Calculated properties

Compound	Symmetry	System	Theory	Remark	Formation energy [eV]
VW2NbS8	No. 25	neutral vanadium antisite on the W site (site 2 of 2), pure-element reservoirs, 24-atom supercell	LDA	doubtful: it includes the strain energy of another functional's geometry	0.01